crystal, case, method, remark, deformation energy of the sheet [eV]
"Rh/1H-MoSe2 monolayer with one upper-face Se monovacancy (one Rh atom, no substrate)", activated state for permeation through the membrane, r²SCAN+rVV10, -, 4.53
one Ag atom on a free-standing trigonal-prismatic (1H) MoS2 monolayer with two adjacent S top-bottom pairs missing, activated state for permeation through the membrane, r²SCAN+rVV10, -, 2.03
one Ir atom on free-standing monolayer 1H-WS2 with one W vacancy, at the transition state for passing through, r²SCAN+rVV10, a lower path may be missing, 0.29
Cu on free-standing pristine 1L 1H-MoS2 under +4% biaxial strain (tensile), activated state for permeation through the membrane, r²SCAN+rVV10, -, 2.98
one Zn atom on free-standing monolayer GaS with one S vacancy in the upper face, at the transition state for passing through, r²SCAN+rVV10, -, 2.15
one Ga atom on free-standing monolayer h-BN with a six-atom hole (one ring) whose 6 rim atoms each carry one H, activated state for permeation through the membrane, r²SCAN+rVV10, -, 1.07
"one iron atom on an unsupported 1T-PtS2 monolayer with two sulfur vacancies, one on each side, at the closest possible distance", activated state for permeation through the membrane, r²SCAN+rVV10, -, 2.90
one Ir atom on free-standing pristine monolayer 1T-HfS2, at the transition state for passing through, r²SCAN+rVV10, -, 3.77
one In atom on free-standing monolayer 1T-PtSe2 with one Se vacancy in the upper face, at the transition state for passing through, r²SCAN+rVV10, "the highest hop lies on one face, not in the crossing", 2.76